DFT results

monoclinic ZrO2, Ti-for-Zr substitution, charge +2, spin 1, about C1 symmetry, nucleus: O with 1 Ti at 2.11 Å and 2 Zr at 2.27 to 2.33 Å, with the most spin / r2SCAN on HSE06 geometries (remark: a lower, rearranged state exists) / e²qQ/h for ¹⁷O: -12.6 MHz / Voronoi spin population of the atom: 0.771 electrons